First-principles data

## Cu6SnWS8 (F-43m)
GW (G0W0 from r2SCAN) results
calculated band gap: 1.56 eV